{"compound": "Ba2CdB2O6", "system": "slab cut parallel to the (100) plane, slab thickness of about 8 Å", "method": "HSE06 hybrid DFT", "EA [eV]": 1.03}
{"compound": "Cs2SnCl4Br2", "space_group": "I4/mmm, no. 139", "system": "(100) slab, thickness t = 11.3 Å", "method": "N12", "EA [eV]": 4.33}
{"compound": "Li2CaBr4", "space_group": "C2/m, no. 12", "system": "(110) slab, thickness t = 16.2 Å", "method": "r2SCAN+D3(BJ)", "EA [eV]": 2.10}
{"compound": "PbCd4Te5", "space_group": "Imm2, no. 44", "system": "(100) slab, thickness t = 9.2 Å", "method": "HSE12", "EA [eV]": 3.31}
{"compound": "ScIn4N5", "space_group": "Cm, no. 8", "system": "(010) slab, thickness t = 7.0 Å", "method": "DFT (PBEsol)", "EA [eV]": 4.11}
{"compound": "Cd2ZnSeTe2", "space_group": "Cm, no. 8", "system": "(010) slab, thickness t = 4.4 Å", "method": "HSE03", "EA [eV]": 3.21}
{"compound": "MgBeSe2", "space_group": "Cm, no. 8", "system": "(010) slab, thickness t = 9.6 Å", "method": "HSE06 hybrid DFT", "EA [eV]": 2.95}
{"compound": "Rb4SSe", "space_group": "P4/mmm, no. 123", "system": "(101) slab, thickness t = 18.0 Å", "method": "HISS", "EA [eV]": 0.83}
{"compound": "BiRhBr6", "space_group": "C2, no. 5", "system": "ultrathin sheet, 1 ML", "method": "HSE06+D3", "EA [eV]": 4.40}
{"compound": "PbClBr", "space_group": "Pnma, no. 62", "system": "(110) slab, thickness t = 7.8 Å", "method": "SOGGA", "EA [eV]": 3.38}
{"compound": "PbHg4Se5", "space_group": "Imm2", "system": "(100) surface, 6.6 Å film", "method": "HSE06 hybrid DFT", "EA [eV]": 4.05}
{"compound": "MgNiO3", "space_group": "Pnma", "system": "(100) surface, 10.2 Å film", "method": "r2SCAN+rVV10", "EA [eV]": 6.42}